Computed values

r²SCAN gives BaAgCuSiSe4 (I-4) a density of 5.40 g/cm³, an energy above competing phases of 23 meV/atom and a cohesive energy of 3.85 eV/atom.
r²SCAN gives Mo<sub>3</sub>Co<sub>2</sub>Si<sub>3</sub> (Cmcm) a volume of 12.9 Å³ per atom.